Calculated properties

crystal & symmetry & case & functional & remark & result \\
\hline
Si-I & - & substitutional As impurity paired with a substitutional As impurity (As_{Si}–As_{Si}), μ_tot(q = +2) = 0 μB, μ_tot(q = +1) = 1 μB & HSE06 & the pair isn't bound at some charges; such barriers missed their lab check, and real ones can be far lower & Marcus barrier for electron capture in charge state +2 0.20 eV; classical activation energy for hole capture at charge +1, from the CC diagram 0.12 eV; nonradiative hole capture barrier in the Marcus approximation, charge state +1 before capture 0.17 eV \\
β-Ga2O3 & C2/m & substitutional Zr impurity at the Ga site paired with a vacancy on the O sublattice (Zr_{Ga}–V_{O}), CN(Ga site) = 6 O at 2.00 Å on average, CN(O site) = 3 Ga at 1.87 Å on average, total moment 0 μ_B in the +1 charge state and 1 μ_B in the 0 charge state & DD-r2SCAN & the pair isn't bound at some charges; from an extrapolated curve; such barriers missed their lab check, and real ones can be far lower & Marcus barrier for electron capture in charge state +1 0.07 eV \\
alpha-quartz O2Si & - & oxygen divacancy (V_{O}–V_{O}), μ_tot(q = +2) = 0 μB, μ_tot(q = +1) = 1 μB & r2SCAN & one charge is never the lowest (negative U); an unsure charge correction; other motions may carry the capture; the carrier changes its orbital on the way; such barriers missed their lab check, and real ones can be far lower & Marcus barrier for electron capture in charge state +2 0.78 eV \\
4H-CSi & - & vacancy on the C sublattice paired with a H interstitial defect (V_{C}–H_{i}), k-type C site, M = 1 μB (q = +2), M = 0 μB (q = +1), metastable structure at q = +2 & r2SCAN & one charge is never the lowest (negative U); such barriers missed their lab check, and real ones can be far lower & Marcus barrier for electron capture in charge state +2 0.75 eV; classical activation energy for hole capture at charge +1, from the CC diagram 0.06 eV; nonradiative hole capture barrier in the Marcus approximation, charge state +1 before capture 0.05 eV \\
baddeleyite-type HfO2 & - & substitutional Lu impurity at the Hf site paired with a vacancy on the O sublattice (Lu_{Hf}–V_{O}), at the O site with 3 Hf neighbors (average distance 2.08 Å), spin moment 0 μB in the +1 charge state and 1 μB in the 0 charge state, with the 0 charge state in a metastable structure & DD-r2SCAN & such barriers missed their lab check, and real ones can be far lower & Marcus barrier for electron capture in charge state +1 0.13 eV \\